As3 In4 Sb1 (P$\bar{4}$3m) | optB88-vdW (remark: doubtful: the k-mesh, or the interpolation on it, may be too coarse) | shear modulus (Hill average) 16.74 GPa | Young's modulus (Hill average) 44.78 GPa | Poisson's ratio (Hill average) 0.337 | Vickers hardness (empirical estimate) 2.528 GPa | longitudinal speed of sound in a polycrystal 3.592 km/s | transverse speed of sound in a polycrystal 1.779 km/s
Co1 Cu4 (C2/m) | MACE-MPA-0 (machine-learned potential) | shear modulus (Hill average) 55.40 GPa | Young's modulus (Hill average) 146.9 GPa
Ca2 Sn1 Zn1 (Amm2) | DFT (LDA) (remark: doubtful: it relaxed to a cell whose proportions differ from the given one's by over 8%) | shear modulus (Hill average) 24.22 GPa | Young's modulus (Hill average) 60.60 GPa | Poisson's ratio (Hill average) 0.251 | longitudinal speed of sound in a polycrystal 4.132 km/s | transverse speed of sound in a polycrystal 2.382 km/s | elastic Debye temperature 266.8 K
AlGa3N4 (P-43m) | r2SCAN+D3(BJ) | shear modulus (Hill average) 115.5 GPa | Young's modulus (Hill average) 292.3 GPa | elastic constant C11 292.7 GPa | elastic constant C12 165.5 GPa | elastic constant C44 172.1 GPa | Poisson's ratio (Hill average) 0.266
HfZrNi2Sn2 (R3m) | PET-OMat-S (machine-learned potential) | shear modulus (Hill average) 74.03 GPa | Young's modulus (Hill average) 184.4 GPa | elastic constant C11 216.0 GPa | elastic constant C12 69.30 GPa | elastic constant C13 77.48 GPa | elastic constant C33 207.5 GPa
C1 Hf2 N2 Zr1 (Pm) | PET-OMat-S (machine-learned potential) | shear modulus (Hill average) 156.2 GPa | Young's modulus (Hill average) 384.9 GPa | highest zone-centre vibration of the computed cell 616.2 cm⁻¹ | energy of mixing from Hf2ZrN3 and Hf2ZrC3 in the P2/m structure -41.14 meV/atom | Poisson's ratio (Hill average) 0.233 | longitudinal speed of sound in a polycrystal 6.341 km/s
Cd1 Hg3 Te6 Zn2 (P1) | PET-MAD-S 1.6 (machine-learned potential) | shear modulus (Hill average) 16.35 GPa | Young's modulus (Hill average) 43.40 GPa | highest zone-centre vibration of the computed cell 174.7 cm⁻¹ | energy of mixing from Cd2ZnTe3 and Hg2ZnTe3 in the Cc structure 0.302 meV/atom | Poisson's ratio (Hill average) 0.327 | longitudinal speed of sound in a polycrystal 3.065 km/s
Al4SnSiO10 (Amm2) | rigid-ion Morse (force field) (remark: doubtful: it relaxed to a cell whose proportions differ from the given one's by over 8%) | shear modulus (Hill average) 74.90 GPa | Young's modulus (Hill average) 199.5 GPa | highest zone-centre vibration of the computed cell 959.4 cm⁻¹ | Poisson's ratio (Hill average) 0.332 | longitudinal speed of sound in a polycrystal 8.345 km/s | transverse speed of sound in a polycrystal 4.185 km/s